crystal  symmetry  system  functional  remark  result
Cd$_2$SSe  #122  -  evGW0@PBEsol  -  calculated smallest direct gap 1.455 eV
TiRhAg$_2$  #139  P = 4.5 GPa  PBEsol+DMFT  -  largest lasting moment of a d shell in the paramagnet 0.160 μB; largest instantaneous moment of a d shell 1.617 μB; mass enhancement of the quasiparticles 1.184
TaWGeSi$_3$  #99  (100)-plane biaxial strain: +1.6%, cell clamped out of plane  DFT (PBEsol)  -  calculated band gap 0.00 eV
WTi$_3$Si$_4$  #25  -  DFT (r2SCAN)  -  density of states within about 0.2 eV of the Fermi level 0.440 states/eV per atom
Dy$_4$Ni$_4$BiSb$_3$  #215  -  PET-OMat-S (machine-learned potential)  -  shear modulus (Hill average) 59.08 GPa; Young's modulus (Hill average) 145.5 GPa; elastic constant C11 187.5 GPa; elastic constant C12 41.89 GPa; elastic constant C44 51.35 GPa; Poisson's ratio (Hill average) 0.232
HgSn$_2$ZnS$_4$  #12  -  DFT (PBEsol)  doubtful: the gap is so narrow that the bands may be inverted  hole mass (harmonic mean over directions) 0.287 m_e
LaY$_4$Cu  #123  -  DFT (PBEsol)  -  lowest optical phonon at the zone centre (negative if imaginary) 53.39 cm⁻¹; resistivity from phonons at 300 K (in the basal plane) 72.94 μΩ cm; resistivity from phonons at 300 K (along c) 230.5 μΩ cm; electron-phonon coupling constant λ 1.018; electrons' mean free path at 300 K 1.513 nm
Y$_3$Co$_2$Ga  #123  -  SevenNet-l3i5 (machine-learned potential)  without LO-TO splitting  top optical phonon 189 cm⁻¹